DFT results

When a Ga atom (neighbours O at 1.84, 1.85 and 1.86 Å; H at 1.62 Å; nearest metal Zn at 2.95 Å; 1.62 Å from the defect) at an O vacancy holding one H (charge +1; as H on metal; the missing O was bonded to 1 In, 1 Ga and 1 Zn; nearest metals Ga at 1.9 Å, Zn at 2.2 Å, Zn at 2.7 Å, In at 3.0 Å and Ga at 3.7 Å) in amorphous In-Ga-Zn oxide (In:Ga:Zn = 2:1:2) is calculated with r2SCAN ΔSCF (remark: not checked against measurements; a learned potential made the glass; without the cell's charged background, about 0.2 eV higher per unit of positive charge), the Ga 2p chemical shift in binding energy, referenced to the average of all Ga sites in the defect-free film is 0.40 eV. We ran HSE06-D3(BJ)//r2SCAN+rVV10 on the reaction Hf* + 4 F* + TMEDA(g) → Hf vacancy + HfF4(TMEDA)(g) (TMEDA = tetramethylethylenediamine) at a top Hf atom (originally bonded to 6 F) on a-HfOF2 (surface unit cell of 1.39 nm²) (remark: not checked against measurements; one site of one small amorphous model) and found that its overall reaction energy per removed atom is 0.62 eV. We ran r2SCAN on a gallium vacancy next to a sulfur substitutional on oxygen in monoclinic gallium(III) oxide (Ga site: 4-fold O coordination, mean distance 1.84 Å, O site: 3-fold Ga coordination, mean distance 1.87 Å, net moment 1 μB (q = +2) and 0 μB (q = +1), metastable geometry for q = +1) (remark: it has rearranged away from the named sites; one charge is never the lowest (negative U); the same atoms are lower as another defect; the host also self-traps holes; such values missed their lab check) and found that its spectral width of the emission at T = 0 K (h⁺ capture, initial q = +1) is 0.51 eV. We ran PBEsol + Landauer transport on Mg at the [1-10] Σ19 (331) symmetric tilt GB in fcc Al (substitutional solute on the Al site, 5.75 atoms nm⁻²) (remark: the same calculation in r2SCAN missed its lab check on pure metals' clean boundaries; may not be converged) and found that its solute-induced increase in specific grain boundary resistance is 0.128 fΩ m², its specific resistance is 0.466 fΩ m², its 1 − T̄ (T̄ = mean electron transmission probability) is 40.4 % and its ballistic Landauer conductance per unit area is 0.8667 ×10¹⁵ S/m². When Zn on Ga's site next to a vacancy of Ga in InGaZnO4 (space group P2/m) (with its cations ordered, net spin 2 μB at charge 0 and 1 μB at charge -1) is calculated with HISS (remark: the carrier changes its orbital on the way; one vibration describes it poorly; from an extrapolated curve; such barriers missed their lab check, and real ones can be far lower), the classical barrier to hole trapping by the defect in charge state -1, from configuration-coordinate curves is 0.01 eV. We ran r2SCAN on a Ga atom (bonded to 4 O at 1.82 to 1.93 Å) in amorphous In-Ga mixed oxide with a molar In-to-Ga ratio of 1:2 (defect-free quenched configuration #3) (remark: such values missed their lab check; a learned potential made the glass) and found that its C_Q (e²qQ/h) of ⁷¹Ga is -18.2 MHz and its EFG tensor asymmetry is 0.64. When Br substituting for one Mo atom at a depth of 1.7 Å in Si-terminated hexagonal MoSi2(10-11) (relaxed Br position: off-site) is calculated with BEEF-vdW on rescaled rev-vdW-DF2 geometries (remark: the same calculation in rev-vdW-DF2 missed its lab check on pure metals; a host atom moved far off its site; metastable, as a structure with a displaced host atom lies lower), the E_sub (Br from HBr(g) − ½H2(g), Mo to Mo(s)) is 1.83 eV. We ran PBE0-D3(BJ)/SMD//B3LYP-D4 on the aqueous cleavage of the Si-Ge bond of SiH(GeH3)2-GeH3 (a cluster model of SiGe) by acid hydrolysis with H3O⁺ (3 further explicit waters, etchant at 1 mol/L, direct path with no adduct) (remark: this method missed its lab check; the change with temperature is unreliable; probably too high, as the hydronium must stay beside the bond; ωB97M-V's barriers for Ge and SiGe are far above those from measured etch rates) and found that its lg(k/s⁻¹) per bond from Eyring theory at 80 °C and c(etchant) = 1 mol/L is -14.0 and its lg(k/s⁻¹) per bond from Eyring theory at 160 °C and c(etchant) = 1 mol/L is -10.9. We ran r2SCAN-D4//ωB97X-D3(BJ) on the vapor-phase conversion of SiH(CH3)3 and CF3 into Si(CH3)3 and CHF3 by an abstraction mechanism and found that its ΔH_rxn at 298 K is -43.4 kJ/mol. When an MFM capacitor at 0 V (ferroelectric: tetragonal P4mm KNbO3 (001), both electrodes: Ir (001)) (N = 16 cation planes, terminations NbO2 (bottom) and KO (top), Ir electrodes, fcc, in-plane lattice set by the film, sharp interfaces, single domain, P toward the top interface) is calculated with RPBE on r2SCAN+rVV10 geometries (remark: the same calculation in HSE06 missed its lab check; sensitive to the k-mesh; a band edge is near the Fermi level in r2SCAN+rVV10, so carriers may spill into the film), the φ_Bn at the interface where P points from the electrode into the film is 0.16 eV, the Φ_n (P pointing toward the interface) is -0.07 eV, the hole SBH at the interface on the tail side of the polarization vector is 1.48 eV and the hole barrier Φ_h at the interface with positive bound polarization charge is 1.71 eV. We ran r2SCAN on 3C-SiC (F-43m) with Zn on 1.56% of the C sites (7.6×10²⁰ cm⁻³) (periodic array of neutral dopants, at the undoped r2SCAN lattice, no spin-orbit coupling) (remark: not checked against measurements) and found that its cell volume times rms matrix element of the dopant potential between valence states separated by 0.62 Å⁻¹ and lying 0.14 eV from the band edge is 23 eV Å³. When interstitial P in Pd (space group Fm-3m) (under 1 bar each of PH3 and H2, if no compound forms) is calculated with r2SCAN+rVV10 on rescaled r2SCAN geometries (remark: not checked against measurements; run without spin, though r2SCAN would give the crystal moments; beyond the dilute limit, so only a formal value), the log10 of the phosphorus solubility (atoms per host atom) at 100 °C is 19.5, the log10 of the phosphorus solubility (atoms per host atom) at 400 °C is 11.0 and the log10 of the phosphorus solubility (atoms per host atom) at 800 °C is 7.2. We ran PBE0-D3(BJ) on r2SCAN+rVV10 geometries on one He atom in amorphous TiSi2O6 (remark: not checked against measurements; a learned potential made the glass) and found that its activation energy for permeation, from the gas phase to the top of the easiest path through the glass (median of 5 cells) is 0.25 eV. When polar orthorhombic (Pca21) HfO2 with Y on 6.25% of the cation sites and Mo on 3.12% of the cation sites (stress-free, one quasi-random Hf29Y2MoO64 cell) is calculated with LDA, the ⟨ε^S⟩, static relative permittivity is 22.3, the ε_11^S (static, a = long axis) is 19.8, the static dielectric tensor component ε_22 at constant strain is 24.8 and the static dielectric constant along the polar c axis at fixed strain is 22.2. We ran optB88-vdW//rev-vdW-DF2 on *SiH4 → *SiH3 + *H on Mo(321) predosed with silicon to 5.4 atoms nm⁻² (1.11 nm² surface supercell) (remark: the same calculation in rev-vdW-DF2 missed its lab check on clean surfaces' barriers) and found that its transition-state energy referenced to the vapor-phase reactant is -1.44 eV. When the etch step (*O)3Si(OH) + H2O(g) → (*O)2Si(OH)2 + *OH (H2O breaking the Si-O back bond) on amorphous SiO2 with a free OH density of 1.4 nm⁻² (reaction site: Si, initial bonds to O: 1.62, 1.63, 1.65 and 1.66 Å, bond broken: 1.66 Å, cell area: 1.45 nm²) is calculated with r2SCAN+rVV10 (remark: not checked against measurements; one patch of a glass that a learned potential made; one site of one small amorphous model; the surface is metastable, as it has a lower form), the E_ads of the reactant (negative if bound) is -0.78 eV and the energy change on forming the product from the separated reactants is -1.78 eV.